According to r2SCAN+rVV10, a (100)-oriented surface of Cu$_{3}$SbSe$_{3}$ [Pnma, orthorhombic] has an E$_{vac}$ − E$_{VBM}$ of 5.03 eV.